We ran hybrid DFT (HSE06) on a gallium atom occupying a zinc lattice site (next to 8 Mg and 4 Zn) in ordered Mg0.625Zn0.375 in No. 12 (substituted fraction x = 1/12) (remark: doubtful) and found that its substitution energy E_sub is -0.09 eV.